DFT results

At the DFT (PBEsol) level, off-center H on Al's site in Al3Sc (Pm-3m) (remark: not checked against measurements) shows a formation energy relative to that of H's most stable site (extreme Al-rich limit, where a native defect costs no energy) of 1.27 eV.